With DFT (r2SCAN), we obtain for Na$_{2}$RaSiO$_{4}$ [#4] a net spin moment of 0.00 μB/atom.

With r2SCAN+rVV10, we obtain for ordered CdI$_{1.75}$Cl$_{0.25}$ [#156] a net spin moment of 0.00 μB/atom.

With DFT (r2SCAN), we obtain for MnP-type RhSi a net spin moment of 0.00 μB/atom.

With DFT (r2SCAN), we obtain for PdF$_{4}$ [#92] a net spin moment of 0.00 μB/atom.

With HSE06+D3, we obtain for TlCl [#164] a net spin moment of 0.00 μB/atom.

Calculations on CrO2H [R-3m] with r2SCAN+rVV10 yield a net spin moment of 0.00 μB/atom.

With DFT (r2SCAN), we obtain for KSrNb$_{2}$O$_{6}$ [#123] a net spin moment of 0.00 μB/atom.

With hybrid DFT (HSE06), we obtain for Bi$_{2}$TcO$_{5}$ [#12] a net spin moment of 0.00 μB/atom.

With r2SCAN+rVV10, we obtain for BaThAs$_{2}$ [#194] a net spin moment of 0.00 μB/atom.

With DFT (r2SCAN), we obtain for Ag$_{4}$Mg$_{2}$Ni$_{3}$O$_{8}$ [#10] (remark: the magnetic order is undecided) a net spin moment of 0.11 μB/atom.

Calculations on Rb$_{6}$Fe$_{2}$Ge$_{5}$As$_{7}$ [#8] with DFT (r2SCAN) yield a net spin moment of 0.00 μB/atom.

Calculations on CuCo2S3 [Cc] with DFT (r2SCAN) yield a net spin moment of 0.01 μB/atom.